Formula & Symmetry & System & Theory & Remark & Result \\
\hline
monoclinic HfO2 & P21/c & La on Hf's site next to Sn on Hf's site, charge 0, spin 1/2, about C1 symmetry, nucleus: La with 7 O at 2.23 to 2.48 Å, part of the defect, 4.45 Å from the atom with the most spin & DD-PBE0 on HSE06 geometries & - & net unpaired spin inside the atomic Voronoi polyhedron 0.015 electrons \\
4H-carborundum & P63mc, No. 186 & complex of a silicon-on-carbon antisite defect and an interstitial oxygen atom, 4H polytype, charge +1, spin 1/2, on the quasi-cubic site of C, about C1 symmetry, nucleus: Si with 1 O at 1.63 Å and 3 Si at 2.12 to 2.28 Å, part of the defect and with the most spin & HSE06 hybrid DFT & this charge is never the stable one & net unpaired spin inside the atomic Voronoi polyhedron 0.338 electrons; spin-up minus spin-down s occupation in the atom's PAW sphere 0.010 electrons; integrated p spin density inside the atomic PAW sphere 0.159 electrons; d-orbital spin population in the atom's PAW sphere 0.011 electrons \\